Simulation summary

niobium disilicide (space group P6_222), diffusion of interstitial indium by r2SCAN meta-GGA (remark: not checked against measurements) => migration barrier (along [001]) 2.01 eV, migration barrier (in all three dimensions) 2.23 eV, solution energy at the highest saddle (against bulk In) 6.69 eV
IrAl (space group Pm-3m), Sn migration by the vacancy mechanism, on Al's site, paired with a vacancy of Al by r2SCAN meta-GGA (remark: not checked against measurements; the ideal crystal is unstable in this method; an upper bound; activation energies built on it missed their lab check) => migration barrier (in all three dimensions) 2.32 eV, top of the highest hop in which the guest moves (above the lowest guest-vacancy pair) 2.23 eV
TiTaN2 (space group I41/amd), In migration by the interstitial mechanism, an ordered alloy by PBEsol on r2SCAN geometries (remark: not checked against measurements) => migration barrier (along [100]) 1.76 eV, migration barrier (in all three dimensions) 2.42 eV, solution energy at the highest saddle (against bulk In) 14.77 eV, energy of the true interstitial above the lowest form, where it takes a host atom's site 0.28 eV, migration barrier as a true interstitial, never resting on a host atom's site 1.82 eV
NbC (space group Fm-3m), In migration by the vacancy mechanism, on Nb's site, paired with a vacancy of Nb by PBEsol on r2SCAN geometries (remark: not checked against measurements; the ideal crystal is unstable in this method; an upper bound; activation energies built on it missed their lab check) => migration barrier (in all three dimensions) 3.67 eV, top of the highest hop in which the guest moves (above the lowest guest-vacancy pair) 1.54 eV
RuTi (space group Pm-3m), vacancy-mediated hafnium diffusion, starting from Hf on Ru's site and a vacancy of Ru, whose lowest pair has Hf moved to Ti's site by optB86b-vdW on r2SCAN geometries (remark: not checked against measurements; a structure wasn't relaxed in its final electronic state; an upper bound; activation energies built on it missed their lab check) => migration barrier (in all three dimensions) 4.35 eV, top of the highest hop in which the guest moves (above the lowest guest-vacancy pair) 1.67 eV
cubic yttrium oxide (space group Ia-3), diffusion of yttrium-site hafnium via yttrium vacancies, path: the lowest for long-range travel, charge -2 by HSE06 hybrid DFT (remark: not checked against measurements) => migration barrier 3.53 eV
ditungsten carbide (space group P-31m), vacancy-mediated gallium diffusion, on W's site, paired with a vacancy of W by optB86b-vdW on r2SCAN geometries (remark: not checked against measurements; activation energies built on it missed their lab check) => migration barrier (along [001]) 3.09 eV, upper bound on the migration barrier (in all three dimensions) 3.52 eV, top of the highest hop in which the guest moves (above the lowest guest-vacancy pair) 2.73 eV
rutile germanium dioxide, diffusion of oxygen-site chlorine via oxygen vacancies, path: the lowest for long-range travel, charge +1 by r2SCAN meta-GGA (remark: not checked against measurements) => migration barrier 4.48 eV, migration volume (positive if pressure raises the barrier) 15.1 Å³, slope of the migration barrier with tensile biaxial strain in the (001) plane -324 meV/%, slope of the migration barrier with tensile strain under uniaxial stress along [100] (minimum over orientations) -121 meV/%, slope of the migration barrier with tensile strain under uniaxial stress along [100] (maximum over orientations) -50 meV/%
niobium diboride (space group P6/mmm), diffusion of interstitial aluminum by r2SCAN meta-GGA (remark: not checked against measurements; the ideal crystal is unstable in this method) => migration barrier (within the (001) plane) 3.61 eV, upper bound on the migration barrier (in all three dimensions) 3.73 eV, solution energy at the highest saddle (against bulk Al) 11.59 eV, energy of the true interstitial above the lowest form, where it takes a host atom's site 3.38 eV, migration barrier as a true interstitial, never resting on a host atom's site 0.27 eV
diffusion of the pair of substitutional Mg and a vacancy on Al sites along the (112)[1-10] symmetric tilt grain boundary in θ-CuAl2 by r2SCAN meta-GGA (remark: not checked against measurements; the defect's lowest form includes an antisite, and might come apart; a lower path may exist) => migration barrier (along [1-10]) 1.40 eV, migration barrier (along [11-1]) 1.40 eV, migration barrier in the easiest direction minus the bulk's 0.38 eV, migration barrier in the easiest direction minus the bulk's, plus the segregation energy -0.43 eV
diffusion of the pair of substitutional Mg and a vacancy on Si sites in bulk C54 TiSi2 by RPBE (remark: not checked against measurements) => migration barrier 1.01 eV
VN (space group P-6m2), Hf migration by the vacancy mechanism, on V's site, paired with a vacancy of V by PBEsol on r2SCAN geometries (remark: not checked against measurements; a structure wasn't relaxed in its final electronic state; activation energies built on it missed their lab check) => migration barrier (within the (001) plane) 2.95 eV, upper bound on the migration barrier (in all three dimensions) 3.09 eV, top of the highest hop in which the guest moves (above the lowest guest-vacancy pair) 2.20 eV
bromellite (beryllium oxide), diffusion of beryllium-site titanium via beryllium vacancies, path: the lowest for long-range travel within one plane, charge 0 by GGA-PBEsol (remark: not checked against measurements) => migration barrier 2.27 eV
ZrC (space group Fm-3m), Hf migration by the vacancy mechanism, on Zr's site, paired with a vacancy of Zr by RPBE on r2SCAN geometries (remark: not checked against measurements; a lower resting form isn't counted; a lower path may be missing; activation energies built on it missed their lab check) => migration barrier (in all three dimensions) 4.77 eV, top of the highest hop in which the guest moves (above the lowest guest-vacancy pair) 4.77 eV
OsAl (space group Pm-3m), vacancy-mediated copper diffusion, on Os's site, paired with a vacancy of Os by PBEsol on r2SCAN geometries (remark: not checked against measurements; an upper bound; activation energies built on it missed their lab check) => migration barrier (in all three dimensions) 3.15 eV, top of the highest hop in which the guest moves (above the lowest guest-vacancy pair) 2.06 eV
iridium monosilicide (space group Pnma), diffusion of interstitial iron, axes b < a < c by r2SCAN meta-GGA (remark: not checked against measurements) => migration barrier (along [010]) 1.84 eV, migration barrier (within the (100) plane) 1.90 eV, migration barrier (in all three dimensions) 2.04 eV, solution energy at the highest saddle (against bulk Fe) 3.31 eV